DFT results

1. Al2CaSe4 (Cccm): HSEsol net moment 0.00 μB per atom
2. Al2Rh2Si (P-3m1): r²SCAN net moment 0.00 μB per atom
3. Cr3Na3O10Ti2 (Cm): r²SCAN net moment 0.00 μB per atom
4. calcite-type gallium borate: r²SCAN density 4.98 g/cm³, energy above competing phases -28 meV/atom, cohesive energy 5.85 eV/atom
5. AcO4Pa (Pmmn): r²SCAN net moment 0.00 μB per atom
6. CoGeHLa (P4/nmm): r²SCAN shear modulus 57 GPa, Young's modulus 141 GPa
7. KB2PO6 (Cc): r²SCAN density 2.93 g/cm³, cohesive energy 5.85 eV/atom
8. KAsF6 (Fm-3m): r²SCAN energy of formation -2.62 eV per atom
9. AuHg2ITe2 (C2): r²SCAN+rVV10 energy of formation -0.09 eV per atom
10. MgC2N4H2 (P-4): GGA-PBE density 1.11 g/cm³, cohesive energy 5.01 eV/atom
11. cobalt disulfide (Pa-3): r²SCAN net moment 0.33 μB per atom [expt.: saturation moment per atom = 0.283 μB (pyrite)]
12. Ca2MgMn6P6 (R-3): r²SCAN+rVV10 net moment 0.00 μB per atom